Simulation summary

Q: What does r²SCAN molecular dynamics give for the Si PKA in C1 Si1 [P6_3mc, no. 186] (4H, [0.71 0.07 -0.78 1] PKA from one of the symmetry-inequivalent sites, CN = 4 (C), 192-atom box, 0 K, 22° off a NN direction, impact parameter b = 0.7 Å for C at 1.8 Å downrange)?
A: The greatest distance of the primary recoil atom from its original site for an initial kinetic energy of 42.8 eV is 2.74 Å, the greatest distance of the primary recoil atom from its original site for an initial kinetic energy of 51.4 eV is 2.93 Å, the greatest distance of the primary recoil atom from its original site for an initial kinetic energy of 61.6 eV is 3.17 Å, the greatest distance of the primary recoil atom from its original site for an initial kinetic energy of 67.5 eV is 4.37 Å and the greatest distance of the primary recoil atom from its original site for an initial kinetic energy of 74 eV is 4.54 Å.

Q: What does r²SCAN molecular dynamics give for the Hf PKA in Hf1 O2 (monoclinic baddeleyite structure, axes a < b < c, β = 99°, bonded to 7 O, 192-atom cell at 0 K, kicked about 3° off [100], 33° from pointing at a bonded neighbour, on a line that passes 1.1 Å from the O atom 1.7 Å ahead)?
A: The greatest distance of the primary recoil atom from its original site for an initial kinetic energy of 11.9 eV is 1.60 Å, the greatest distance of the primary recoil atom from its original site for an initial kinetic energy of 17.2 eV is 2.42 Å, the greatest distance of the primary recoil atom from its original site for an initial kinetic energy of 20.6 eV is 2.60 Å, the greatest distance of the primary recoil atom from its original site for an initial kinetic energy of 24.8 eV is 2.80 Å, the greatest distance of the primary recoil atom from its original site for an initial kinetic energy of 29.7 eV is 3.01 Å and the greatest distance of the primary recoil atom from its original site for an initial kinetic energy of 35.7 eV is 3.22 Å.

Q: What does r²SCAN molecular dynamics give for the N PKA in N4 Si3 (β phase of Si3N4, site on a 3-fold axis coordinated by 3 Si, 182 atoms, T = 0 K, knock-on tilted about 3° from [11-20] and at 22° to a bond vector from the site, aimed 0.2 Å wide of the N atom 4.8 Å ahead)?
A: The greatest distance of the primary recoil atom from its original site for an initial kinetic energy of 35.7 eV is 2.76 Å.

Task: estimate the r²SCAN molecular dynamics result for the Al PKA in Al2 O3 (structure: corundum, PKA coordination: 6 O, cell: 190 atoms, temperature: 0 K, recoil angle to a bond axis: ~3° (away from that neighbor), angle from head-on to a bonded neighbor: 14°, angle to c axis: 61°, impact parameter: 0.5 Å (O atom 1.9 Å ahead)).
Answer: greatest distance of the primary recoil atom from its original site for an initial kinetic energy of 11.9 eV 0.95 Å, greatest distance of the primary recoil atom from its original site for an initial kinetic energy of 17.2 eV 1.23 Å, greatest distance of the primary recoil atom from its original site for an initial kinetic energy of 20.6 eV 1.43 Å, greatest distance of the primary recoil atom from its original site for an initial kinetic energy of 24.8 eV 1.64 Å, greatest distance of the primary recoil atom from its original site for an initial kinetic energy of 27.1 eV 1.74 Å and greatest distance of the primary recoil atom from its original site for an initial kinetic energy of 29.7 eV 1.87 Å

Task: estimate the r²SCAN molecular dynamics result for the Mg PKA in Mg1 O1 [Fm-3m, no. 225] (184-atom cell, T = 0 K, struck atom bound to 6 O atoms, initial momentum tilted about 3° from [110] and 43° from the direction of a bonding partner, Mg atom 3.0 Å forward along the recoil axis at a lateral offset of 0.1 Å).
Answer: greatest distance of the primary recoil atom from its original site for an initial kinetic energy of 11.9 eV 1.36 Å, greatest distance of the primary recoil atom from its original site for an initial kinetic energy of 17.2 eV 1.65 Å, greatest distance of the primary recoil atom from its original site for an initial kinetic energy of 20.6 eV 1.80 Å, greatest distance of the primary recoil atom from its original site for an initial kinetic energy of 24.8 eV 1.93 Å, greatest distance of the primary recoil atom from its original site for an initial kinetic energy of 29.7 eV 2.04 Å and greatest distance of the primary recoil atom from its original site for an initial kinetic energy of 32.6 eV 2.09 Å

Task: estimate the r²SCAN molecular dynamics result for the Si PKA in Ge1 Si1 [F-43m, no. 216] (struck atom bonded to 4 Ge, 144 atoms per cell, 0 K, momentum transfer along [-1 -0.72 0.65], 11° off the direction to a bonded atom, Ge lying 2.4 Å downrange at a lateral offset of 0.5 Å).
Answer: greatest distance of the primary recoil atom from its original site for an initial kinetic energy of 6.91 eV 0.82 Å, greatest distance of the primary recoil atom from its original site for an initial kinetic energy of 8.29 eV 0.97 Å, greatest distance of the primary recoil atom from its original site for an initial kinetic energy of 9.95 eV 1.10 Å, greatest distance of the primary recoil atom from its original site for an initial kinetic energy of 11.9 eV 1.21 Å, greatest distance of the primary recoil atom from its original site for an initial kinetic energy of 14.3 eV 1.27 Å and greatest distance of the primary recoil atom from its original site for an initial kinetic energy of 17.2 eV 1.99 Å

Q: What does r²SCAN molecular dynamics give for the Si PKA in Si [Fd-3m, no. 227] (struck atom bonded to 4 Si, 144 atoms per cell, 0 K, momentum transfer along [-0.17 -0.23 1], 39° off the direction to a bonded atom, Si lying 1.8 Å downrange at a lateral offset of 1.5 Å)?
A: The greatest distance of the primary recoil atom from its original site for an initial kinetic energy of 20.6 eV is 5.57 Å.

Q: What does r²SCAN molecular dynamics give for a recoiling O atom in SiO2 (α-quartz structure, bonded to 2 Si, 180-atom cell at 0 K, kicked about 3° off [11-20], 22° from pointing at a bonded neighbour, on a line that passes 0.3 Å from the O atom 4.9 Å ahead)?
A: The greatest distance of the primary recoil atom from its original site for an initial kinetic energy of 35.7 eV is 3.65 Å, the greatest distance of the primary recoil atom from its original site for an initial kinetic energy of 39.1 eV is 4.88 Å and the greatest distance of the primary recoil atom from its original site for an initial kinetic energy of 42.8 eV is 5.94 Å.